Simulation summary

Compound; Case; Theory; Remark; Increase in IIR per cell, reported as one line of the same peak amplitude [km/mol]
hydroxylated m-HfO2(-111) with 2.3 terminal and 2.3 bridging OH groups per nm²; gain peak (mostly the scissor of CH2 bonded to Al and C) in the infrared difference spectrum (after less before, reacting groups only, field normal to the surface, 20 cm-1 line width) of the step O-H* + AlEt3 → O-AlEt2* + C2H6, 1.3 nm² surface cell; r²SCAN+rVV10; "not checked against measurements; the product may have lower forms"; 4.7
(101) surface of α-cristobalite SiO2 with 4.9 Q³ silanols/nm²; gain peak (mostly the O-H stretch of OH bonded to Si) in the infrared difference spectrum (after less before, reacting groups only, field normal to the surface, 20 cm-1 line width) of the step O-H* + SiMe3(NMe2) → O-SiMe3* + HNMe2, 1.6 nm² surface cell; r²SCAN+rVV10; "not checked against measurements; the product may have lower forms"; 14